First-principles data

| crystal | symmetry | case | theory | result | experimental value |
|---|---|---|---|---|---|
| nickel diselenide | P-3m1 | - | r2SCAN+D3(BJ) | density 6.731 g/cc; ⟨dNN⟩ 2.381 Å; unit-cell parameter a 3.544 Å; lattice parameter c 4.913 Å; average of the 3 shortest interatomic distances from the Se site 2.381 Å | NiSe2 (Pa-3): density = 6.7948 g/cm³ (300 K) |
| Hf2 S6 Se4 Sn3 | P3m1 | at 3 gigapascals | r2SCAN+D3(BJ) | conduction-band effective mass 0.51 m₀ | - |